First-principles data

When ZrTaSnS6 in P3m1 is calculated with rVV10, the heat of formation is -1.1 eV/atom.
When Zr3SeS2 in R32, No. 155 is calculated with r²SCAN, the heat of formation is -1.8 eV/atom.
We ran r²SCAN on ordered GaP0.5As0.25Sb0.25 in I-4, No. 82 and found that its heat of formation is -0.4 eV/atom.
We ran r²SCAN on ordered In0.5Al0.5P0.125As0.875 in R3m, No. 160 and found that its heat of formation is -0.5 eV/atom.
When ordered Mg0.25Cd0.25Hg0.5S in Cm, No. 8 is calculated with LDA (remark: doubtful: it includes the strain energy of another functional's geometry), the heat of formation is -0.7 eV/atom.
When Sc2RhZn in Fm-3m, No. 225 is calculated with HSE06, the heat of formation is -0.8 eV/atom.
When SnPbZn2SeTe3 in Pm is calculated with PBEsol, the heat of formation is -0.3 eV/atom.
When WPtS3Se in Cm, No. 8 is calculated with rVV10, the heat of formation is -0.3 eV/atom.
We ran r²SCAN on Cr6MnCoSn4 in I4mm (remark: doubtful: it includes the strain energy of another functional's geometry) and found that its heat of formation is 0.4 eV/atom.
When Y3Sc2InN6 in P4/mmm, No. 123 is calculated with HSE06, the heat of formation is -1.5 eV/atom.
We ran r2SCAN+rVV10 on NbWTe4 in Cm, No. 8 and found that its heat of formation is -0.3 eV/atom.
When NbCuAg in P63/mmc, No. 194 is calculated with RPA@r2SCAN, the heat of formation is 0.1 eV/atom.
We ran MS1 on BaIn2Ga2 in I4/mmm and found that its heat of formation is -0.5 eV/atom.
We ran HSE06 on NbTa2W3 in Cmm2, No. 35 and found that its heat of formation is 0.0 eV/atom.
We ran AM05 on W4NbC5 in Amm2, No. 38 (remark: doubtful: it includes the strain energy of another functional's geometry) and found that its heat of formation is -0.2 eV/atom.
When ordered Ge0.5Sn0.5VC in P3m1, No. 156 is calculated with RPA@PBEsol (remark: doubtful: it includes the strain energy of another functional's geometry), the heat of formation is 0.7 eV/atom.